Computed values

substitutional P on the Al site at the Σ5(310)[001] symmetric tilt grain boundary of CsCl-type RuAl, solute coverage 1.18 atoms/nm² by DFT-r2SCAN (remark: not checked against measurements) → minimum E_seg with respect to an equivalent bulk RuAl site (negative if bound) -0.61 eV